| formula | system | theory | remark | transition-state energy referenced to the reactants at infinite separation [eV] | activation energy E<sub>a</sub> referenced to the adsorbed state [eV] | change in transition-state energy on inhibition, inhibited minus uninhibited, most favourable site on each surface [eV] |
|---|---|---|---|---|---|---|
| methylated amorphous SiO<sub>2</sub> with 2.8 Si-CH<sub>3</sub>/nm² and 1.4 OH/nm² (model of SiOCH) | reaction O-H* + Ta(NMe2)5 → O-Ta(NMe2)4* + HNMe2 (Ta(NMe2)5 = pentakis(dimethylamido)tantalum) at a full inhibitor layer of bis(dimethylamino)dimethylsilane (bound by SiMe2(NMe2)2 + H* → SiC4H12N* + C2H7N; 0.7 per nm²), lateral cell area: 1.45 nm² | HSE06-D3(BJ)//r2SCAN+rVV10 | not checked against measurements; from a constrained structure, not a true saddle; one patch of a glass that a learned potential made; the slab may have a lower form | 0.34 | 1.18 | 1.31 |